Calculated properties

Sr2NaSiI (space group No. 99), [100], [001] shear strain component = +2.25% by vdW-DF-C09 -> total energy per atom referenced to zero strain 0.164 meV/atom, stress in shear 0.055 GPa
V4Mn3SrO12 (space group No. 12) by PBE+U -> formation energy from the elements -2.45 eV/atom